First-principles data

Crystal, Symmetry, System, Theory, Remark, Result, expt.
RuMo₂Te₄, "P-1, no. 2", -, HSE06, -, calculated minimum direct band gap 0.44 eV, -
CaScGaSiO₆, "P2₁/c, no. 14", substitutional vanadium impurity at the scandium site, "derived from HSE06, and from the study of a defect (r2SCAN, against HSE06's band edges)", -, depth of the V acceptor level from the nearest band edge 1.62 eV, -
A15 V₃Sb, -, -, PBEsol, -, shear modulus μ 88 GPa; Young's modulus of elasticity 228 GPa, -
HfTiGe2SbTe, P4/nmm, -, r2SCAN+rVV10, -, mean atomic volume 19.9 Å³ per atom, -
SrPd₂Ge₂, "I4/mmm, no. 139", "(001) surface, sites: 2", the study of adsorption in the RPA (on RPBE's orbitals and structures), -, random-phase approximation (RPA) energy of atop-bound H minus that at its lowest-energy alternative site 0.19 eV; ΔE_RPA(top − best non-top site) for CO 0.58 eV, -
Mg₂SeS₃, "P2₁, no. 4", -, HSE06, -, calculated E_gap 3.11 eV, -
β-MnO2, P42/mnm, -, HSE06, -, calculated E_gap 2.19 eV, band gap = 0.26 eV (β)
Ca₄YO₅, "I4/mmm, no. 139", -, r2SCAN, -, mass density 3.98 g/cm^3; decomposition energy (negative if stable) 52 meV/atom; crystal binding energy relative to isolated atoms 5.83 eV/atom; DOS(E_F) 0.12 per eV per atom, -
BaCa₂H₆, "P-62m, no. 189", -, r2SCAN, -, mean atomic volume 14.1 Å³ per atom, -
Mo5N6, P63/mcm, (10-13) surface, r2SCAN, -, vacuum work function 4.06 eV, -
Cu₂SiO₃, "P2₁2₁2₁, no. 19", (101) surface, r2SCAN, -, specific surface energy 0.67 J/m², -
CsKSn₂O₃, "R-3m, no. 166", -, HSE06, -, mean atomic volume 24.1 Å³ per atom, -
Ba2Sr2Cu2MgScO5TeSeF, Pmma, -, HSE06+D3, -, E_form -2.59 eV/atom, -
BiAs, R3m, -, r2SCAN+rVV10, -, mass density 8.46 g/cm^3; decomposition energy (negative if stable) -46 meV/atom; crystal binding energy relative to isolated atoms 2.85 eV/atom; DOS(E_F) 0.02 per eV per atom, -
Au₂InAl₂Sn, "P-4m2, no. 115", -, r2SCAN, -, net magnetic moment μ 0.00 μB/atom, -
Ti₃Ir₂O₁₀, "Pmma, no. 51", -, r2SCAN, -, shear modulus μ 107 GPa; Young's modulus of elasticity 280 GPa, -
Bi₃SbS₆, "P2₁/m, no. 11", -, r2SCAN+rVV10, -, net magnetic moment μ 0.00 μB/atom, -
CaMn(BO3)2, R-3, -, r2SCAN, -, mass density 3.53 g/cm^3; decomposition energy (negative if stable) 17 meV/atom; crystal binding energy relative to isolated atoms 6.11 eV/atom, -
MgRhIn, "F-43m, no. 216", (331) surface, PBEsol, -, specific surface energy 1.06 J/m², -
Ba₇EuZr₂Ti₆O₂₄, "R3m, no. 160", -, HSEsol, the magnetic order is undecided, net magnetic moment μ 0.17 μB/atom, -
Be₃BN₃, "P6₃/mmc, no. 194", -, r2SCAN, -, bulk elastic modulus 188 GPa, -
SrCaLaCu2ZnSi3, P63mc, -, r2SCAN, -, net magnetic moment μ 0.00 μB/atom, -
MgCu₄P₂, "R-3m, no. 166", -, r2SCAN, -, mean atomic volume 13.7 Å³ per atom, -
InGa₃Sb₄, "Pmn2₁, no. 31", (120) surface, r2SCAN, -, specific surface energy 0.46 J/m², -